DFT results

ZrMnFe (#74)
functional: DFT-r2SCAN
reflectance (450 nm): 56 %
reflectance (550 nm): 60 %
reflectance (633 nm): 58 %
reflectance (650 nm): 58 %

antiperovskite Fe3SnC
functional: DFT-r2SCAN
electrons per atom (filled shells, Fe 3d): 6.7
band centre from the Fermi level (filled shells, Fe 3d): -2.98 eV
electrons per atom (filled shells, Sn 5s): 1.4
band centre from the Fermi level (filled shells, Sn 5s): -9.11 eV
electrons per atom (filled shells, Sn 5p): 3.0
band centre from the Fermi level (filled shells, Sn 5p): -4.50 eV

DyFeGe2 (#11)
functional: DFT-r2SCAN
field gradient Vzz (Fe): 3.16 ×10²¹ V/m²
field gradient's asymmetry (Fe): 0.41

BaSrZrO4 (#107)
functional: DFT-HSE06
calculated band gap: 4.70 eV

Sr2NbN3 (#15)
functional: DFT-r2SCAN
mean Bader basin volume (Sr): 18.3 Å³
mean Bader basin volume (Nb): 11.8 Å³
mean Bader basin volume (N): 18.9 Å³

CaAl2SiO6 (#5)
functional: DFT-HSE06
calculated band gap: 6.53 eV

monoclinic RuP4
functional: DFT-r2SCAN
electron mass (along b): 0.50 m_e
electron mass (at 4° from a): 0.64 m_e
electron mass (at 4° from the normal to the ab plane): 2.5 m_e

KY2CuS4 (Cmcm)
functional: DFT-r2SCAN
electrons per atom (filled shells, K 3p): 6.0
band centre from the valence band top (filled shells, K 3p): -13.58 eV
electrons per atom (filled shells, Y 4d): 1.8
electrons per atom (filled shells, Cu 3d): 9.7
band centre from the valence band top (filled shells, Cu 3d): -1.84 eV
electrons per atom (filled shells, S 3p): 4.9

C16H24Br2N4O2S2 (P-1)
functional: r2SCAN+rVV10
electron density of states mass: 4.6 m_e
effective density of conduction states at 300 K: 2.5e+20 per cm³
distance to the next conduction band: 0.09 eV
hole mass: 3.7 m_e
hole density of states mass: 5.1 m_e
effective density of valence states at 300 K: 2.9e+20 per cm³

Ba2CmMoO6 (#2)
functional: r2SCAN+U
electron density of states mass: 2.0 m_e
effective density of conduction states at 300 K: 7e+19 per cm³
distance to the next conduction band of its spin: 0.00 eV
hole mass: 2.2 m_e
hole density of states mass: 3.1 m_e
effective density of valence states at 300 K: 1.4e+20 per cm³

InAlSn (#216)
functional: DFT-r2SCAN
energy of formation: 0.12 eV/atom

AgAu4 (I4/m)
functional: DFT-r2SCAN
nearest neighbours (Ag–Au): 2.91 Å
nearest neighbours (Au–Au): 2.91 Å